DFT results

* 0°-aligned H-MoTe₂ bilayer undergoing interlayer slip from AbA BcB to AbA CaC, ε_biaxial = -1%, registry given bottom first, anions in caps: LDA (remark: the same calculation in r2SCAN+rVV10 missed its lab check) width of a shear domain wall in the Frenkel–Kontorova model 3.25 nm
* SiF2 adsorbed on Ni/Si-terminated NiSi(111): detailed balance with unit sticking on r²SCAN+rVV10//rev-vdW-DF2 (remark: the same calculation in rev-vdW-DF2 missed its lab check on binding energies; some starts fell apart, so it may be short-lived) log10 k_des (s⁻¹) at 200 °C -9.3, log10 k_des (s⁻¹) at 300 °C -4.8, log10 k_des (s⁻¹) at 400 °C -1.7
* N2O adsorbed on Ru(0001) precovered with 1.3 hfac per nm², 1.59 nm² cell, hfac: hexafluoroacetylacetonate: rev-vdW-DF2 Bader net charge Q_ads -1.15 e, work function change upon adsorption, ΔΦ 0.11 eV, highest adsorbate normal-mode frequency (harmonic approximation) 844 cm⁻¹
* the gas-phase dissociative ionization e⁻ + Al(SiMe3)Cl → AlCl + SiMe3⁺ + 2 e⁻: CCSD(T)//ωB97X-D3(BJ) (remark: not checked against measurements) thermochemical threshold at 0 K 7.31 eV
* t-HfO₂:Lu (P42/nmc) with 12.5% Lu on the cation sublattice and 3.12% charge-compensating V_O on the O sublattice, zero external stress, random alloy modelled by one Hf₂₈Lu₄O₆₂ SQS: GGA-PBEsol (remark: the same calculation in r2SCAN+rVV10 missed its lab check) energy relative to the polar orthorhombic Pca2_1 phase 4.0 meV per formula unit
* reaction SiClI3* → SiI3* + Cl* on Si-terminated ZrSi2(021) (axes c < a < b): harmonic transition-state theory on RPBE//rev-vdW-DF2 (remark: the path may rise further; only an estimate, as no saddle converged) log10 of the site-normalized backward rate constant in s⁻¹ at unit coverages, 300 °C 0.7, base-10 logarithm of the reactive sticking coefficient at 300 °C -9.6
* CH₃CHCC adsorbate on the Co/Si-terminated CoSi₂(110) facet: RPBE//rev-vdW-DF2 (remark: the same calculation in rev-vdW-DF2 missed its lab check) energy of formation from CH₄(g) and H₂(g) 5.88 eV
* product complex of the vapor-phase ligand redistribution WOCl₄ + AlH(CH₃)₂ → WH(O)Cl₃ + Al(CH₃)₂Cl, total electron spin 0: ωB97X-D3(BJ) molar entropy at 298 K and 1 bar referenced to the isolated reactants -165.5 J/(mol K), d(Cl–Al) of the additional bond between the reactants 2.34 Å, order of the additional chlorine-aluminum bond between the two reacting species from Mayer analysis 0.54, overall charge on the first reactant's atoms by Hirshfeld (stockholder) partitioning 0.01 e
* α-quartz SiO₂, Cᵢ defect, total spin moment of 1 μB in the -1 charge state and 0 μB in the -2 charge state: r²SCAN mass-weighted atomic displacement between the relaxed -1 and -2 charge states 1.91 amu^½ Å, max. atomic displacement, -1/-2 0.18 Å
* Ta vacancy on the Si/Ta-terminated (101) surface of CuAl₂-type Ta₂Si, lowest-energy termination, no surface reconstruction: GGA-PBEsol (remark: the same calculation in r2SCAN missed its lab check on pure metals' adatoms; a lower path may exist; this ideal face wouldn't be stable in equilibrium) activation energy for migration across [1̄1̄1] 3.38 eV, E_f + Em, diffusion ⊥ [1̄1̄1], stoichiometric, 300 °C 3.59 eV
* 4H-SiC (space group P6₃mc), Co_Si defect, 4H host, h site of the Si sublattice, 0 charge state, spin-1/2, near-Cs symmetry: DD-PBE0 on HSE06 geometries (remark: may be spin-contaminated) N↑ − N↓ summed over all C atoms -0.10 electrons, N↑ − N↓ summed over all Co atoms 1.01 electrons, N↑ − N↓ summed over all Si atoms 0.08 electrons
* gas-phase reaction Al(C2H5)2(hfac) → Al(C2H5)2 + hfac, hfac: hexafluoroacetylacetonate: rev-vdW-DF2//PBE0-D3(BJ) (remark: not checked against measurements) enthalpy change for the reaction at 298 K 562.9 kJ/mol